Computed values

* Y3PtAg2In3 (P-62m): r²SCAN real dielectric function ε1(633 nm) -1.6, ε″(633 nm) 19
* Ti3SnO (Pm-3m): r²SCAN bulk modulus 136 GPa
* orthorhombic Ag5AlMg2 (Pbam, orthorhombic): r²SCAN free-carrier plasma energy without interband screening 7.39 eV, unscreened plasma energy (minimum over polarisation directions) 7.04 eV, lowest bulk plasmon energy 8.29 eV, −ε1/ε2 at 633 nm 0.86, total solar absorptance of an opaque surface 21 %, daylight transmittance of a 10 nm film 25 %
* BaCu2P2 (I4/mmm): r²SCAN plasma energy 2.32 eV, Fermi velocity vF (rms) 5.52 ×10⁵ m/s, ρ0λ product 52.6 ×10⁻¹⁶ Ω m², smallest intraband plasma frequency 1.92 eV, maximum Drude plasma frequency 2.49 eV, ρλ product along the best axis 47.3 ×10⁻¹⁶ Ω m²
* trigonal Bi2S5Sr2 (P-3m1, trigonal): r2SCAN+rVV10 shifted to the HSE06 gap no(589 nm) 3.22, n (E ∥ c, λ = 589 nm) 2.92
* cubic Co3MnTe4 (P-43m, cubic): r²SCAN Fermi-level DOS including spin-orbit effects 0.15 per eV per atom
* rhombohedral HIN2Sr4 (R-3m, rhombohedral): r²SCAN abs(CQ) for H 0.0007 MHz, maximum hydrogen nuclear quadrupole resonance (NQR) frequency 0.0005 MHz, Vzz at the I nucleus 21.5 ×10²¹ V/m², ηQ(I) 0.00, abs(CQ) for I 357 MHz, maximum iodine nuclear quadrupole resonance (NQR) frequency 107 MHz
* orthorhombic Ba2InPt2 (Immm, orthorhombic): r²SCAN interband ε2 at 0.5 eV 54, interband ε2 at 0.75 eV 30, interband ε2 at 1 eV 20, interband ε2 at 1.25 eV 17, interband ε2 at 1.5 eV 17, interband ε2 at 2 eV 13
* orthorhombic La2Ni2Y (Cmmm, orthorhombic): r²SCAN (remark: metallic, and in good metals electrons carry most of the heat) electronic thermal conductivity from the Wiedemann–Franz law at room temperature 12 W m⁻¹ K⁻¹, B/G 3.74, vl 3.36 km/s, transverse speed of sound 1.49 km/s, average acoustic velocity 1.68 km/s, Debye temperature 171 K, minimum lattice contribution to the thermal conductivity 0.41 W m⁻¹ K⁻¹
* Fe2(CO3)3 (R3): r2SCAN+U C11 93.9 GPa, C12 36.2 GPa, C13 39.6 GPa, C33 107 GPa, C44 31.7 GPa, C14 -8.4 GPa
* orthorhombic Ba2N3V (Cmcm, orthorhombic): r²SCAN distance to the convex hull 66 meV per atom, cohesive energy 5.09 eV atom⁻¹, theoretical density 5.34 g/cm3
* monoclinic Co5FeIr6 (P2/m, monoclinic): r²SCAN abs(m_spin) on Fe (SOC) 3.09 μB, abs(m_spin) on Co (SOC) 2.00 μB
* triclinic CdO11P4 (P-1, triclinic): r2SCAN + spin-orbit coupling VB spin splitting 0.00 meV, valence-band linear Rashba/Dresselhaus spin-splitting coefficient 0.00 eV Å, energy separation of the spin-split conduction bands 0.00 meV, linear spin-splitting coefficient of the conduction band 0.00 eV Å
* CsCl-type MgTb: r²SCAN rigidity modulus 20.5 GPa, elastic modulus 52.6 GPa, Poisson's ratio 0.28, theoretical density 5.54 g/cm3, bulk modulus under hydrostatic loading 40.3 GPa, universal anisotropic index 4.3
* BCoFeO4 warwickite: r2SCAN+U C11 296 GPa, C12 108 GPa, C13 127 GPa, C22 233 GPa, C23 107 GPa, C33 303 GPa
* monoclinic AcI4Na (C2/m, monoclinic): r2SCAN+rVV10 effective mass of electrons 0.91 m_e
* monoclinic LaS4Sc2Y (P2/m, monoclinic): r²SCAN free-carrier plasma energy without interband screening 5.60 eV, unscreened plasma energy (minimum over polarisation directions) 5.36 eV, lowest bulk plasmon energy 2.77 eV, width of the transparent window on the high-energy side of the plasmon 0.00 eV, −ε1/ε2 at 633 nm 2.3, total solar absorptance of an opaque surface 30 %
* β-strontium disilicide (I41/amd, tetragonal): r²SCAN interband ε2 at 0.5 eV 36, interband ε2 at 0.75 eV 37, interband ε2 at 1 eV 42, interband ε2 at 1.25 eV 28, interband ε2 at 1.5 eV 18, interband ε2 at 2 eV 10
* orthorhombic Au9Ca3Sn2 (Immm, orthorhombic): r²SCAN free-carrier plasma energy without interband screening 4.30 eV, unscreened plasma energy (minimum over polarisation directions) 3.74 eV, lowest bulk plasmon energy 11.28 eV, −ε1/ε2 at 633 nm 0.90, total solar absorptance of an opaque surface 30 %, daylight transmittance of a 10 nm film 30 %
* monoclinic F4H2Rb2Si (C2/m, monoclinic): r²SCAN Rb 4p electron count per atom (filled states) 6.0, barycentre of the filled part of the Rb 4p band referenced to the valence band edge Ev -8.57 eV, Si 3p electron count per atom (filled states) 1.3, barycentre of the filled part of the Si 3p band referenced to the valence band edge Ev -3.69 eV, H 1s electron count per atom (filled states) 1.3, barycentre of the filled part of the H 1s band referenced to the valence band edge Ev -1.07 eV
* monoclinic arsenic selenide (As2Se3) (P21/m, monoclinic): r²SCAN r²SCAN energy gap without spin-orbit interaction 0.75 eV [expt.: As2Se3 (amorphous): optical gap 1.76 eV (298 K, Tauc gap)]
* MgZrZn6 (Amm2): r²SCAN interband ε2 at 0.5 eV 70, interband ε2 at 0.75 eV 40, interband ε2 at 1 eV 34, interband ε2 at 1.25 eV 31, interband ε2 at 1.5 eV 30, interband ε2 at 2 eV 26
* tetragonal Cs2Hg6S7 (P42nm, tetragonal): r2SCAN+rVV10 average QTAIM charge of Cs 0.82 e, average QTAIM charge of Hg 0.54 e, average QTAIM charge of S -0.70 e
* monoclinic silver carbonate (Ag2CO3) (P21/m, monoclinic): r²SCAN DOS effective mass md* of the conduction band 0.90 m_e, effective conduction band density of states (300 K) 2.1e+19 cm⁻³, energy separation between the two lowest conduction bands 1.63 eV, hole effective mass 1.2 m_e, hole DOS effective mass 2.8 m_e, effective density of states at the valence band edge at room temperature 1.2e+20 cm⁻³
* Zn3In2O6 (P21/m): r²SCAN O 2p electron count per atom (filled states) 5.1, barycentre of the filled part of the O 2p band referenced to the valence band edge Ev -2.66 eV
* monoclinic Ba2InIr2Sn3 (Cm, monoclinic), Ir-193 Mossbauer data: r²SCAN mean isomer shift δ with respect to metallic iridium -0.09 mm/s
* Sc4SnBiN (Cmcm): r²SCAN N(EF) 0.47 per eV per atom
* monoclinic PaS5Tl5 (C2/m, monoclinic): r2SCAN+rVV10 Vzz at the Pa nucleus 36.1 ×10²¹ V/m², ηQ(Pa) 0.23
* MnRu3Al2 (Cmmm): r²SCAN C11 401 GPa, C12 105 GPa, C13 146 GPa, C22 399 GPa, C23 144 GPa, C33 353 GPa
* triclinic Fe5NiO24P6 (P1, triclinic): HSE06 size of the largest magnetic moment inside any iron atomic sphere 4.15 μB, size of the largest magnetic moment inside any nickel atomic sphere 2.12 μB, size of the largest magnetic moment inside any oxygen atomic sphere 0.21 μB
* hexagonal copper(I) phosphide (Cu3P) (P63cm, hexagonal): r²SCAN volume-specific absorption cross-section σ_abs/V of a small sphere in H₂O (400–700 nm) 11 μm²/μm³, volume-specific absorption cross-section σ_abs/V of a small sphere in H₂O (700–1350 nm) 3.4 μm²/μm³
* MnHAsO4·H2O (P21): r2SCAN+U+rVV10 effective electron mass at 8° to the a* axis 0.44 m_e, effective mass mn* for electrons 8° away from the c axis 0.49 m_e, electron effective mass me* along the b direction 0.51 m_e